Na2MnTeO6 [R3], V substituting for Mn, 1 in 4 by DFT-HSE06 (remark: doubtful: it includes the strain energy of another functional's geometry) => substitution energy E_sub -2.86 eV